Relaxed structures from a DFT study of N on O's site next to N on O's site in In2O3 (Ia-3)

They can include metastable forms, forms that only their symmetry keeps from distorting, and reference structures, such as a clean host or a free molecule. Many lattices were held, and may come from another functional. Learned potentials proposed many of the starting structures, and made any amorphous part.

A supercell with the defect (32 In, 2 N and 46 O atoms, charge +2, net moment 2 μB), relaxed in r2SCAN:
80
Lattice="0 10.157 0 0 0 -10.157 -10.157 0 0" pbc="T T T"
In -0.051 0.033 -10.082
In -10.106 5.045 -10.082
In -2.601 7.357 -10.054
In -7.556 7.878 -10.054
O -6.527 1.328 -9.202
O -3.631 3.751 -9.202
O -8.692 6.376 -9.097
O -1.465 8.86 -9.097
O -0.996 1.471 -8.818
O -9.161 3.608 -8.817
O -1.342 6.063 -8.77
O -4.128 6.5 -8.799
O -6.029 8.736 -8.799
O -8.815 9.172 -8.77
O -3.755 0.981 -8.739
O -6.402 4.098 -8.739
In -5.079 2.539 -7.972
In 0 7.618 -7.917
In -2.231 0.035 -7.585
In -7.926 5.043 -7.585
In -2.88 5.08 -7.619
In -7.277 10.155 -7.619
In 0 2.539 -7.276
In -5.079 7.618 -7.254
O -8.819 0.959 -6.514
O -1.338 4.119 -6.514
O -6.41 6.048 -6.499
O -3.747 9.187 -6.499
O -6.045 1.422 -6.437
O -4.112 3.657 -6.437
O -9.196 6.512 -6.367
O -0.96 8.723 -6.367
O -1.425 1.351 -6.058
O -8.731 3.727 -6.058
O -3.644 6.414 -6.037
O -6.513 8.822 -6.036
In -5.066 0.01 -5.097
In -0.005 0.047 -5.091
In -7.594 2.207 -5.115
In -2.563 2.871 -5.115
In -10.152 5.031 -5.091
In -5.091 5.068 -5.097
In -7.578 7.265 -5.079
In -2.579 7.971 -5.08
O -3.64 1.336 -4.118
O -6.517 3.743 -4.118
O -1.479 6.376 -4.042
O -8.679 8.86 -4.041
O -9.169 1.453 -3.754
O -0.988 3.626 -3.753
O -6.377 0.99 -3.679
O -3.78 4.089 -3.679
O -8.813 6.023 -3.674
O -6.038 6.494 -3.722
O -4.12 8.741 -3.721
O -1.345 9.213 -3.674
In 0 7.618 -3.205
In -5.079 2.539 -2.893
In -7.891 0.095 -2.594
In -2.265 4.984 -2.595
In -2.896 0.013 -2.537
In -7.262 5.065 -2.537
In 0 2.539 -2.204
In -5.078 7.618 -2.194
O -1.348 0.996 -1.415
O -8.809 4.081 -1.414
O -3.572 6.101 -1.398
O -6.585 9.134 -1.397
O -4.122 1.427 -1.345
O -6.035 3.651 -1.344
N -0.434 7.139 -1.051
N -9.723 8.095 -1.051
O -8.754 1.228 -0.985
O -1.402 3.85 -0.985
O -6.44 6.4 -0.958
O -3.717 8.836 -0.957
In -5.112 0.019 0
In -2.553 2.218 -0.007
In -7.604 2.861 -0.007
In -5.045 5.06 0

A supercell with the defect (32 In, 2 N and 46 O atoms, charge +2, net moment 2 μB), relaxed in HSE06:
80
Lattice="0 10.157 0 0 0 -10.157 -10.157 0 0" pbc="T T T"
In -5.113 0.02 -10.153
In -5.044 5.059 -10.153
In -0.055 0.039 -10.078
In -10.102 5.04 -10.078
In -2.605 7.359 -10.052
In -7.552 7.876 -10.051
O -6.529 1.326 -9.196
O -3.628 3.753 -9.196
O -8.685 6.373 -9.099
O -1.472 8.863 -9.099
O -1.003 1.472 -8.819
O -9.154 3.607 -8.818
O -1.338 6.068 -8.773
O -4.122 6.499 -8.795
O -6.035 8.736 -8.795
O -8.819 9.167 -8.772
O -3.759 0.989 -8.737
O -6.399 4.09 -8.737
In -5.079 2.539 -7.966
In 0 7.618 -7.92
In -2.236 0.033 -7.587
In -7.921 5.046 -7.587
In -2.875 5.081 -7.616
In -7.282 10.154 -7.616
In 0 2.539 -7.28
In -5.079 7.618 -7.253
O -8.822 0.967 -6.514
O -1.335 4.112 -6.514
O -6.407 6.052 -6.496
O -3.75 9.183 -6.495
O -6.053 1.421 -6.435
O -4.104 3.658 -6.434
O -9.191 6.513 -6.371
O -0.965 8.722 -6.371
O -1.427 1.348 -6.067
O -8.73 3.73 -6.067
O -3.643 6.414 -6.04
O -6.513 8.821 -6.04
In -5.066 0.011 -5.096
In -0.006 0.048 -5.095
In -7.596 2.214 -5.116
In -2.561 2.865 -5.116
In -10.151 5.031 -5.095
In -5.091 5.067 -5.096
In -7.579 7.266 -5.08
In -2.579 7.97 -5.081
O -3.641 1.335 -4.111
O -6.516 3.744 -4.111
O -1.476 6.375 -4.036
O -8.682 8.861 -4.035
O -9.164 1.455 -3.757
O -0.993 3.623 -3.757
O -6.377 0.997 -3.682
O -3.781 4.082 -3.682
O -8.813 6.027 -3.682
O -6.044 6.493 -3.72
O -4.114 8.743 -3.72
O -1.345 9.208 -3.682
In 0 7.618 -3.205
In -5.079 2.539 -2.89
In -7.887 0.1 -2.599
In -2.27 4.979 -2.599
In -2.895 0.013 -2.536
In -7.263 5.065 -2.536
In 0 2.539 -2.208
In -5.079 7.618 -2.195
O -1.35 1.003 -1.412
O -8.807 4.075 -1.412
O -3.564 6.101 -1.392
O -6.593 9.135 -1.392
O -4.118 1.426 -1.342
O -6.038 3.652 -1.342
N -0.428 7.141 -1.051
N -9.729 8.093 -1.052
O -8.761 1.226 -0.994
O -1.396 3.853 -0.994
O -6.429 6.401 -0.961
O -3.728 8.835 -0.961
In -2.556 2.221 -0.006
In -7.602 2.858 -0.006

A supercell with the defect (32 In, 2 N and 46 O atoms, charge +2, net moment 2 μB), relaxed in PBEsol:
80
Lattice="0 10.157 0 0 0 -10.157 -10.157 0 0" pbc="T T T"
In -0.051 0.032 -10.084
In -10.106 5.046 -10.084
In -2.598 7.351 -10.057
In -7.559 7.883 -10.057
O -6.527 1.329 -9.198
O -3.632 3.75 -9.198
O -8.692 6.379 -9.097
O -1.465 8.858 -9.098
O -0.999 1.468 -8.818
O -9.158 3.611 -8.817
O -1.341 6.063 -8.77
O -4.125 6.498 -8.799
O -6.032 8.738 -8.799
O -8.816 9.172 -8.77
O -3.754 0.983 -8.742
O -6.403 4.096 -8.741
In -5.079 2.539 -7.973
In 0 7.618 -7.92
In -2.23 0.034 -7.587
In -7.927 5.045 -7.586
In -2.879 5.081 -7.617
In -7.277 10.154 -7.617
In 0 2.539 -7.276
In -5.078 7.618 -7.254
O -8.819 0.963 -6.512
O -1.338 4.114 -6.512
O -6.41 6.05 -6.498
O -3.747 9.185 -6.498
O -6.047 1.42 -6.438
O -4.11 3.659 -6.437
O -9.193 6.509 -6.37
O -0.963 8.725 -6.37
O -1.423 1.35 -6.061
O -8.733 3.728 -6.061
O -3.646 6.415 -6.038
O -6.511 8.821 -6.039
In -5.065 0.011 -5.098
In -0.004 0.044 -5.091
In -7.595 2.207 -5.115
In -2.562 2.87 -5.116
In -10.153 5.034 -5.091
In -5.093 5.067 -5.098
In -7.579 7.264 -5.079
In -2.577 7.972 -5.079
O -3.642 1.337 -4.114
O -6.516 3.742 -4.115
O -1.479 6.375 -4.041
O -8.678 8.861 -4.041
O -9.168 1.453 -3.754
O -0.99 3.626 -3.754
O -6.378 0.993 -3.684
O -3.78 4.086 -3.684
O -8.813 6.026 -3.674
O -6.041 6.491 -3.721
O -4.117 8.744 -3.721
O -1.345 9.21 -3.674
In 0 7.618 -3.195
In -5.079 2.539 -2.894
In -7.891 0.096 -2.595
In -2.266 4.982 -2.595
In -2.898 0.013 -2.536
In -7.26 5.065 -2.537
In -0.001 2.539 -2.204
In -5.079 7.617 -2.194
O -1.349 0.997 -1.413
O -8.808 4.08 -1.413
O -3.575 6.098 -1.396
O -6.582 9.136 -1.395
O -4.121 1.424 -1.345
O -6.036 3.653 -1.344
O -8.757 1.232 -0.988
O -1.401 3.846 -0.989
O -6.438 6.403 -0.961
N -0.435 7.139 -1.043
N -9.725 8.094 -1.038
O -3.719 8.832 -0.96
In -5.112 0.019 0
In -2.554 2.218 -0.007
In -7.603 2.862 -0.007
In -5.045 5.06 0

A supercell with the defect (32 In, 2 N and 46 O atoms, charge +2, net moment 2 μB), relaxed in RPBE:
80
Lattice="0 10.157 0 0 0 -10.157 -10.157 0 0" pbc="T T T"
In -0.05 0.029 -10.087
In -10.107 5.049 -10.087
In -2.594 7.351 -10.061
In -7.562 7.883 -10.061
O -6.537 1.323 -9.204
O -3.621 3.755 -9.203
O -8.684 6.372 -9.1
O -1.473 8.864 -9.101
O -0.994 1.478 -8.823
O -9.163 3.6 -8.822
O -1.338 6.06 -8.763
O -4.132 6.508 -8.806
O -6.025 8.728 -8.806
O -8.819 9.174 -8.762
O -3.759 0.977 -8.735
O -6.398 4.102 -8.734
In -5.078 2.539 -7.978
In 0 7.618 -7.92
In -2.228 0.038 -7.584
In -7.929 5.041 -7.584
In -2.882 5.082 -7.619
In -7.274 10.153 -7.619
In 0 2.539 -7.273
In -5.078 7.618 -7.253
O -8.823 0.956 -6.523
O -1.333 4.122 -6.523
O -6.406 6.046 -6.509
O -3.751 9.189 -6.509
O -6.04 1.429 -6.434
O -4.116 3.649 -6.433
O -9.2 6.52 -6.362
O -0.957 8.715 -6.361
O -1.43 1.348 -6.052
O -8.725 3.73 -6.052
O -3.634 6.409 -6.034
O -6.522 8.826 -6.034
In -5.064 0.01 -5.098
In -0.001 0.044 -5.088
In -7.593 2.202 -5.114
In -2.564 2.876 -5.115
In -10.156 5.034 -5.088
In -5.093 5.068 -5.097
In -7.58 7.263 -5.079
In -2.577 7.973 -5.078
O -3.631 1.333 -4.119
O -6.526 3.746 -4.119
O -1.491 6.373 -4.044
O -8.667 8.862 -4.044
O -9.17 1.462 -3.756
O -0.987 3.617 -3.755
O -6.373 0.982 -3.669
O -3.784 4.096 -3.669
O -8.819 6.017 -3.66
O -6.036 6.501 -3.727
O -4.122 8.734 -3.726
O -1.338 9.219 -3.66
In 0 7.618 -3.199
In -5.078 2.539 -2.896
In -7.898 0.092 -2.587
In -2.259 4.986 -2.588
In -2.898 0.013 -2.536
In -7.26 5.065 -2.536
In 0 2.539 -2.201
In -5.079 7.617 -2.192
O -1.34 0.99 -1.424
O -8.816 4.087 -1.424
O -3.58 6.101 -1.404
O -6.576 9.134 -1.403
O -4.124 1.436 -1.34
O -6.033 3.642 -1.34
O -8.746 1.228 -0.978
O -1.411 3.85 -0.978
O -6.451 6.395 -0.96
N -0.438 7.138 -1.048
N -9.719 8.096 -1.047
O -3.705 8.839 -0.959
In -5.113 0.018 -0.004
In -2.552 2.215 -0.008
In -7.605 2.864 -0.009
In -5.044 5.06 -0.004
